{"formula": "HfONH", "sg": "Pnma, #62", "case": "gap: HSE06, wavelength: 589, thickness: 500", "xc": "r2SCAN+D4 with independent particles and HSE06's gap, at 589 nm", "n at 589 nm (for ħω < direct Eg)": 2.25, "birefringence at 589 nm (if below the direct band gap)": 0.077}
{"formula": "CoUSi2", "sg": "Cmcm, #63", "xc": "the Hubbard-I limit (on PBEsol, with multiplets scaled as the lanthanides' are)", "valency of the f-element ion within the Hubbard-I approximation": 4, "valence-band-to-f charge-transfer energy in the Hubbard-I approximation [eV]": 0.8}